DFT results

| compound | space group | case | method | remark | net spin moment of the cell [μB] | largest spin moment on one atom [μB] |
|---|---|---|---|---|---|---|
| ordered Mg0.5Cd0.5S0.5Se0.5 | P3m1 | neutral vacant Mg site (Va(Mg)), simulation box of 36 atoms | r²SCAN | doubtful | 0.252 | 0.045 |
| O3-NaRhO2 | - | neutral Rh-on-Na antisite (Rh(Na)), biaxially strained by -3% in the (0001) plane, cell of 28 atoms | r²SCAN | - | 2 | 1.589 |
| Ga2Al4PAs5 | Cm | neutral vacant Al site (Va(Al)) (site 4 of 4), simulation box of 36 atoms | PBE+D4 | doubtful | 0.250 | 0.096 |
| HfZrO4 | Pc | neutral Zr vacancy, 24-atom cell | GGA-PBEsol | doubtful: the moment doesn't fit the electron count, so bands are partly filled on this k-mesh | 1.146 | 0.520 |
| GeS2 | Ibam | Al-for-Ge substitution (Al(Ge)), -2.4% biaxial strain in the (001) plane, 1/12 doping | rVV10 | doubtful: the moment doesn't fit the electron count, so bands are partly filled on this k-mesh | 0.833 | 0.079 |
| Ca2AuAs | Immm | neutral vacant As site (Va(As)), -3% biaxial epitaxial strain on (110) (ordered-phase indexing), 32-atom simulation cell | LDA | doubtful: a missing or small moment may come from starting with too little spin, or none | 0.000 | 0.000 |
| Co3O4 | Fd-3m | neutral interstitial B (B(i)), simulation box of 28 atoms | GGA-PBE | - | 5.04 | 2.243 |
| ordered In0.75Ga0.25Te0.5Se0.5 | P3m1 | Pb-for-In substitution (Pb(In)) (next to 1 In and 3 Te), 1-in-12 replacement | PBE+D3(BJ) | doubtful: the moment doesn't fit the electron count, so bands are partly filled on this k-mesh | 0.666 | 0.076 |
| scheelite SrWO4 | - | Ta-for-W substitution (Ta(W)), 1-in-4 replacement | r2SCAN+rVV10 | - | 1 | 0.203 |
| CdZnSn2O6 | R3 | neutral Zn vacancy, 40-atom cell | GGA-PBEsol | - | 2 | 0.144 |
| ordered Mg0.5Zn0.5O | P3m1 | Ga-for-Zn substitution (Ga(Zn)) (site 3 of 3), 16.7% Ga doping | HSE | doubtful | 0.279 | 0.092 |
| AlBN2 | P-4m2 | Pb substituting for Al, 1 in 8 | LAK | - | 1 | 0.161 |